{"compound": "a-Al₀.₇₈Hf₀.₁₂Sr₀.₁O₁.₅₁", "method": "r2SCAN+rVV10", "remark": "a learned potential made the glass", "harmonic heat capacity (100 K) [J/(g K)]": 0.191, "harmonic heat capacity (150 K) [J/(g K)]": 0.309, "harmonic heat capacity (200 K) [J/(g K)]": 0.411, "harmonic heat capacity (250 K) [J/(g K)]": 0.494, "harmonic heat capacity (300 K) [J/(g K)]": 0.559, "harmonic heat capacity (400 K) [J/(g K)]": 0.648}